Simulation summary

At the r2SCAN level, the (100) surface of Ru2AlAs (space group P21) shows a work function of 4.51 eV.
According to r2SCAN, the (210) surface of Ni3SnN (space group Pm-3m) (no spin) has a work function of 4.53 eV.
According to r2SCAN, the (01-11) surface of Sm2TaC2N (space group P-3m1) has a surface energy of 1.20 J/m2.
According to r2SCAN, W2AlO6 (space group P42/mnm) has a shear modulus of 153 GPa and a Young's modulus of 390 GPa.
At the derived from a search for surface states (r²SCAN) level, Nd2Ge3O9 (space group P-1) (remark: may differ on a face or cut of like energy; 4f levels left out) shows a share of the crystal's semilocal gap that the face keeps of 89 %.
At the r2SCAN level, SnPt5Y10 (space group P4/nbm) shows a bulk modulus of 74 GPa.
At the r2SCAN level, Ruddlesden-Popper CoSr2O4 (remark: the magnetic order is undecided) shows a net magnetic moment of 0.29 μB/atom.
At the r2SCAN level, GaNi4Hf (space group F-43m) shows a volume of 12.6 Å³/atom.
At the r²SCAN+rVV10 level, TiIn2Ag2Te4 (space group P42/mcm) shows a density of 5.92 g/cm³ and a cohesive energy of 3.28 eV/atom.
According to HSE06, TiAu2K2Te4 (space group C222) has a calculated least direct gap of 1.54 eV.
At the r2SCAN level, the (110) surface of FeCoN (space group P4mm) shows a surface energy of 1.09 J/m2.
At the r²SCAN+rVV10 level, a neutral Te vacancy in Sr3MgCdSb2Te2 (space group P2/m) shows a change of the net moment by a vacancy of 0.00 μB.